## ScCoSn in P-62m, #189
r²SCAN results
average Bader charge of Sc: 1.49 e
average Bader charge of Co: -0.96 e
average Bader charge of Sn: -0.53 e

## Li<sub>2</sub>MnSnCl<sub>6</sub> in R3, #146
r²SCAN+U results
m* of holes parallel to the (001) plane: 2.0 mₑ
effective mass of holes in the c direction: 2.5 mₑ

## CsAcNb<sub>2</sub>O<sub>7</sub> in P4/mmm, #123
HSE results
calculated band-gap energy: 3.12 eV

## CoCrO<sub>4</sub>H<sub>2</sub> in P-3m1, #164
r²SCAN+U results
m* of holes parallel to the (001) plane: 5.1 mₑ